Computed values

crystal & symmetry & system & theory & remark & trajectory maximum of E$_{pot}$ − E$_{pot}$(perfect crystal) [eV] \\
\hline
gallium arsenide GaAs & F$\bar{4}$3m & As PKA, 24.8 eV transferred to an atom coordinated to 4 Ga, single event, 144 atoms per cell, 0 K, initial momentum along [-0.08 -1 -0.75], 33° off the direction to a bonded atom, As lying 4.0 Å downrange at a lateral offset of 0.6 Å & DFT-r2SCAN & not checked against measurements & 19.32 \\
hafnium oxide HfO$_2$ & - & O PKA, monoclinic baddeleyite, a < b < c, β = 99°, PKA site CN = 4 (Hf), N = 192 atoms, T = 0 K, recoil angle ≈ 3° to [001] and 50° to a bonded neighbor's direction, O atom 2.6 Å ahead at impact parameter 0.2 Å, E$_{PKA}$ = 20.6 eV, one MD run & HSE06 on r²SCAN geometries & not checked against measurements; may be off, as a trajectory didn't conserve energy well & 16.27 \\
SiO2 & - & recoiling O atom, α-quartz structure, bonded to 2 Si, 180-atom cell at 0 K, kicked along [1 -0.75 -0.25 0.2], 66° from pointing at a bonded neighbour, on a line that passes 1.4 Å from the O atom 3.0 Å ahead, one trajectory after a recoil of 17.2 eV & DFT-r2SCAN & not checked against measurements; may be off, as a trajectory didn't conserve energy well & 13.97 \\
Ge & Fd-3m & recoiling Ge atom, bonded to 4 Ge, 144-atom cell at 0 K, kicked along [-1 -0.52 -0.09], 43° from pointing at a bonded neighbour, on a line that passes 1.2 Å from the Ge atom 3.8 Å ahead, one trajectory after a recoil of 17.2 eV & DFT-r2SCAN & not checked against measurements & 15.07 \\